Calculated properties

tetragonal (P42/nmc) ZrO2 with Tm on 6.25% of the cation sites and compensating vacancies on 1.56% of the O sites, stress-free, one quasi-random Zr30Tm2O63 cell; r²SCAN+rVV10; ECN of Tm: 7.7; mean bond distance of Tm to its bonded neighbours: 2.300 Å; ECN of Zr: 6.8; mean bond distance of Zr to its bonded neighbours: 2.159 Å; ECN of O: 3.5; mean bond distance of O to its bonded neighbours: 2.166 Å